Calculated properties

* hydroxyl-covered monoclinic HfO2(-111) with OH densities of 2.3 nm⁻² (terminal) and 2.3 nm⁻² (bridging), surface Hf atom (bonded to 6 O, and to C of the adsorbate; 1.6 Å below the adsorbate-free surface's top heavy atom) beside intact adsorbed (2,4-dimethylpentadienyl)(ethylcyclopentadienyl)ruthenium, coverage = 0.76/nm2: PBEsol ΔSCF on r2SCAN+rVV10 geometries (remark: its lab check passed, but had no case like this; less sure for a transition metal in a compound) core-level Hf 4f7/2 binding-energy shift (relative to the substrate's own line) 0.14 eV